Formula; Symmetry; Functional; Net moment [μB/atom]
cesium yttrium bismuth telluride CsY4BiTe4; No. 160; r2SCAN; 0.00
Li4LuSc3C2O4; R-3m; r2SCAN; 0.00
NaCoGe2O6; No. 12; r2SCAN; 0.00
magnesium mercury arsenide Mg2HgAs2; No. 142; r2SCAN; 0.00
Sr2Rh; I4/m; r2SCAN; 0.00
Th4As5S3; P4mm; r2SCAN+rVV10; 0.00
cesium lithium arsenide Cs2LiAs7; No. 160; r2SCAN+rVV10; 0.00
HgGe5Si2SbAs; No. 44; r2SCANh; 0.00
BiPo3Te2; No. 164; r2SCAN+D4; 0.00
BaGeO3; No. 185; HSE06; 0.00
calcium nickel cobalt oxide CaNiCo2O6; No. 63; r2SCAN+rVV10; 0.00
Ba-Sr-Ga compound BaSrGa3; No. 63; r2SCAN; 0.00